{"compound": "Ga3 N2 P1", "space_group": "#156", "system": "V_Ga× defect (next to 3 N), calculated in a cell of 24 atoms", "method": "GGA-PBEsol", "electronic DOS in a window of about ±0.4 eV centered on the Fermi energy [states/eV per atom]": 0.289}
{"compound": "Al1 Si1 Te1", "space_group": "#166", "system": "two-dimensional (2D) nanosheet, 1-layer", "method": "HSE", "calculated Eg^dir [eV]": 2.518, "hole effective mass (harmonic mean over directions) [m0]": 2.210}
{"compound": "Ca1 O6 Te1 Zn2", "space_group": "#146", "method": "HSE", "hole effective mass (harmonic mean over directions) [m0]": 3.533}
{"compound": "Al2 Cr1", "system": "slab cut parallel to the (001) plane, roughly 12 Å in thickness, outermost Al sites occupied by Ga", "method": "r²SCAN", "magnetic moment [μB per atom]": 1.1}
{"compound": "YScInN3", "space_group": "P4/nmm", "system": "(001) surface, 13.9 Å film", "method": "HSE", "average nearest-neighbor distance [Å]": 2.244, "height difference between the highest and lowest nuclei in the film [Å]": 11.34, "shortest interatomic contact [Å]": 2.164}
{"compound": "SrMoO4 (strontium molybdate)", "space_group": "#14", "system": "Ta_Mo defect, 1 of 4 replaced", "method": "r2SCAN+rVV10", "calculated maximum gap around the Fermi energy [eV]": 3.066, "calculated E_LUMO − E_HOMO [eV]": 0.961}
{"compound": "(010) Co3 Cu3 Ta2 surface", "space_group": "#8", "system": "5.4-Å-thick slab", "method": "HSE", "electronic DOS in a window of about ±0.2 eV centered on the Fermi energy [states/eV per atom]": 0.525}
{"compound": "Cs2MgBr4", "space_group": "I4/mmm", "system": "(100) surface, 13.4 Å film", "method": "GGA-PBEsol", "surface energy σ [J m-2]": 0.2}
{"compound": "ZrB2 (zirconium diboride)", "system": "slab cut parallel to the (10-11) plane, roughly 13 Å in thickness, outermost Zr sites occupied by Hf", "method": "v2-sregTM", "work function [eV]": 4.4}
{"compound": "Bi2 In1 Y1", "system": "slab cut parallel to the (110) plane, roughly 9 Å in thickness, outermost Y sites occupied by Lu", "method": "r²SCAN", "calculated band gap Eg [eV]": 0.0}
{"compound": "C2 N3 Ta5", "space_group": "#8", "system": "V_Ta× defect (site 1 of 5), relative to the pure elements, supercell of 30 atoms", "method": "HSE", "remark": "doubtful: it includes the strain energy of another functional's geometry", "defect formation enthalpy ΔHf [eV]": 4.2}
{"compound": "CoNi5", "space_group": "P2/m", "method": "GGA-PBEsol", "V/N [Å³/atom]": 10}